Ir2SbAsSe2 in P21, -2.25% uniaxial strain along [001]
functional: GGA-PBEsol
remark: without LO-TO splitting
top optical phonon: 269 cm-1

ordered GdMnSi₂.₅Ge₀.₅ in Amm2, orthorhombic
functional: GGA-PBEsol
remark: without LO-TO splitting
top optical phonon: 458 cm-1